Hf[N(CH3)2]4 on pristine Ru(10-10), 1.09 intact molecules per nm²
functional: r2SCAN+rVV10
shortest bond from adsorbate Hf to surface Ru: 2.78 Å
shortest bond from adsorbate N to surface Ru: 2.14 Å
shortest bond from adsorbate H to surface Ru: 1.98 Å
largest change in Hf-N bond length on adsorption: 0.233 Å
largest change in C-H bond length on adsorption: 0.042 Å
largest change in C-N bond length on adsorption: 0.026 Å